Calculated properties

marcasite-type nickel diselenide [Pnnm]; r2SCAN meta-GGA; averaged Ni self-IFC: 96 N/m; averaged Se self-IFC: 133 N/m
ClO4PbRe [Pmn21]; r2SCAN meta-GGA; averaged Pb self-IFC: 55 N/m; averaged Re self-IFC: 1241 N/m; averaged O self-IFC: 302 N/m; averaged Cl self-IFC: 41 N/m
AgAlHg2S4 [I-42m]; r2SCAN meta-GGA; averaged Ag self-IFC: 42 N/m; averaged Hg self-IFC: 66 N/m; averaged Al self-IFC: 193 N/m; averaged S self-IFC: 131 N/m
Ca2MoO4 [Pbca]; r2SCAN+U; averaged Ca self-IFC: 135 N/m; averaged Mo self-IFC: 432 N/m; averaged O self-IFC: 176 N/m
O14P2Pb3WZn3 [P321]; r2SCAN meta-GGA; averaged Pb self-IFC: 95 N/m; averaged Zn self-IFC: 179 N/m; averaged W self-IFC: 573 N/m; averaged P self-IFC: 957 N/m; averaged O self-IFC: 272 N/m
C2H10As2N2O4 [C2/c]; r2SCAN+rVV10; averaged C self-IFC: 848 N/m; averaged H self-IFC: 225 N/m; averaged As self-IFC: 409 N/m; averaged O self-IFC: 211 N/m; averaged N self-IFC: 899 N/m
Sb3ScTe6 [R-3m]; r2SCAN+rVV10; averaged Sc self-IFC: 84 N/m; averaged Sb self-IFC: 75 N/m; averaged Te self-IFC: 72 N/m
Al16Ni7Sc6 [Fm-3m]; r2SCAN meta-GGA; averaged Sc self-IFC: 115 N/m; averaged Ni self-IFC: 110 N/m; averaged Al self-IFC: 138 N/m
CaO7P2V [P-1]; r2SCAN+U; averaged Ca self-IFC: 114 N/m; averaged V self-IFC: 201 N/m; averaged P self-IFC: 1031 N/m; averaged O self-IFC: 363 N/m
As2P6Sr5 [C2/m]; r2SCAN+rVV10; averaged Sr self-IFC: 78 N/m; averaged As self-IFC: 111 N/m; averaged P self-IFC: 153 N/m
CrMo2S2Se4 [Pc]; r2SCAN+rVV10; averaged Cr self-IFC: 217 N/m; averaged Mo self-IFC: 363 N/m; averaged Se self-IFC: 195 N/m; averaged S self-IFC: 137 N/m
AsAuO3 [C2/m]; r2SCAN meta-GGA; averaged Au self-IFC: 179 N/m; averaged As self-IFC: 531 N/m; averaged O self-IFC: 271 N/m
C4H6ClLiN2 [Pca21]; r2SCAN+rVV10; averaged Li self-IFC: 64 N/m; averaged C self-IFC: 864 N/m; averaged N self-IFC: 680 N/m; averaged H self-IFC: 220 N/m; averaged Cl self-IFC: 46 N/m
BaCa2In6O12 [P-6]; r2SCAN meta-GGA; averaged Ba self-IFC: 109 N/m; averaged Ca self-IFC: 133 N/m; averaged In self-IFC: 260 N/m; averaged O self-IFC: 162 N/m
GaO3Sc [C2/c]; r2SCAN meta-GGA; averaged Sc self-IFC: 256 N/m; averaged Ga self-IFC: 357 N/m; averaged O self-IFC: 230 N/m
Bi2Nb3S6 [P63/mcm]; r2SCAN meta-GGA; averaged Bi self-IFC: 56 N/m; averaged Nb self-IFC: 288 N/m; averaged S self-IFC: 178 N/m
AuCrF6 [R-3]; r2SCAN+U; averaged Au self-IFC: 311 N/m; averaged Cr self-IFC: 424 N/m; averaged F self-IFC: 123 N/m
Ca5Ge3H [I4/mcm]; r2SCAN meta-GGA; averaged Ca self-IFC: 64 N/m; averaged Ge self-IFC: 75 N/m; averaged H self-IFC: 42 N/m
BrCa2ClF2 [P4mm]; r2SCAN+rVV10; averaged Ca self-IFC: 105 N/m; averaged Br self-IFC: 62 N/m; averaged Cl self-IFC: 58 N/m; averaged F self-IFC: 97 N/m
Ba4O3 [P-43m]; r2SCAN+rVV10; averaged Ba self-IFC: 88 N/m; averaged O self-IFC: 68 N/m
BaHf2Mg2O7 [I4/mmm]; r2SCAN meta-GGA; averaged Ba self-IFC: 95 N/m; averaged Mg self-IFC: 159 N/m; averaged Hf self-IFC: 385 N/m; averaged O self-IFC: 188 N/m
CuAlP2Se6 [R3]; r2SCAN+rVV10; averaged Cu self-IFC: 80 N/m; averaged Al self-IFC: 108 N/m; averaged P self-IFC: 288 N/m; averaged Se self-IFC: 132 N/m
CaGe2MgO6 [C2/c]; r2SCAN meta-GGA; averaged Ca self-IFC: 176 N/m; averaged Mg self-IFC: 141 N/m; averaged Ge self-IFC: 570 N/m; averaged O self-IFC: 257 N/m
Ti4C3N [R-3m]; r2SCAN meta-GGA; averaged Ti self-IFC: 269 N/m; averaged C self-IFC: 266 N/m; averaged N self-IFC: 210 N/m